DFT results

Task: estimate the PBEsol on HSE06 geometries result for a Ti–Zr defect pair (Ti_Hf–Zr_Hf) in baddeleyite-type hafnium dioxide (charge -2, spin 1, about C1 symmetry, nucleus: Zr with 7 O at 1.96 to 2.31 Å, part of the defect, 3.91 Å from the atom with the most spin).
Answer: net spin on the atom (in its Voronoi cell) 0.043 electrons

Task: estimate the PBEsol on HSE06 geometries result for the Rh interstitial in 4H-carborundum (4H polytype, charge +2, spin 1/2, about Cs symmetry, nucleus: Rh with 6 C at 2.16 to 2.32 Å and 5 Si at 2.16 to 2.63 Å, part of the defect and with the most spin).
Answer: net spin on the atom (in its Voronoi cell) 0.437 electrons

Task: estimate the r²SCAN on HSE06 geometries result for a Ge–Te defect pair (Ge_Si–Te_Si) in elemental silicon (Si) (charge +1, spin 1/2, about C3v symmetry, nucleus: Si with 4 Si at 2.35 to 2.36 Å, 5.73 Å from the atom with the most spin, mean of 3 alike) (remark: probably depends on the cell's size; sensitive to the k-mesh).
Answer: net spin on the atom (in its Voronoi cell) 0.006 electrons